Calculated properties

Ta6VC7 (space group R-3m, No. 166), W replacing Ta (site 1 of 3), 16.7% W doping / HSE06 / density of states N(E) averaged over approximately E_F ± 0.4 eV: 0.298 states/eV per atom
LaNiRuGe2 (space group I-4m2, No. 119) / r2SCAN / density of states N(E) averaged over approximately E_F ± 0.4 eV: 0.595 states/eV per atom
Y2Cu3GaGe4 (space group P-4m2, No. 115) / PBEsol / density of states N(E) averaged over approximately E_F ± 0.4 eV: 0.224 states/eV per atom
NbRuIr2 (space group P4/mmm, No. 123), neutral Ir-site vacancy, 32 atoms/cell / r2SCAN+D3(BJ)+SOC / density of states N(E) averaged over approximately E_F ± 0.4 eV: 0.709 states/eV per atom
Sr3MgP (space group Pm-3m, No. 221), neutral Sr-site vacancy, 40 atoms/cell / HSE06 / density of states N(E) averaged over approximately E_F ± 0.4 eV: 0.685 states/eV per atom
Ba2Ga3Al (space group Fmmm, No. 69) / r2SCAN / density of states N(E) averaged over approximately E_F ± 0.4 eV: 0.554 states/eV per atom
ScPt7 (space group Fm-3m), neutral O interstitial, 32-atom cell / AM05 / density of states N(E) averaged over approximately E_F ± 0.4 eV: 0.920 states/eV per atom
FeSi (space group Pm-3m), In substituting for Si, 1 in 16 / HSE06 / density of states N(E) averaged over approximately E_F ± 0.4 eV: 0.070 states/eV per atom
TiHf2NbC4 (space group P2/m, No. 10), neutral Nb-site vacancy, 32 atoms/cell / PBEsol / density of states N(E) averaged over approximately E_F ± 0.4 eV: 0.266 states/eV per atom
VHf4TaC6 (space group P1, No. 1), neutral Hf-site vacancy (site 4 of 4), 36 atoms/cell / r2SCAN+rVV10 / density of states N(E) averaged over approximately E_F ± 0.4 eV: 0.246 states/eV per atom
AuAg2S2 (space group I4/mmm, No. 139), Se replacing S, substituted fraction x = 1/10 / r2SCAN / density of states N(E) averaged over approximately E_F ± 0.4 eV: 0.216 states/eV per atom
Hf5Si3 (space group P6_3/mcm, No. 193), Sb replacing Si, substituted fraction x = 1/12 / HSE06 / density of states N(E) averaged over approximately E_F ± 0.4 eV: 0.383 states/eV per atom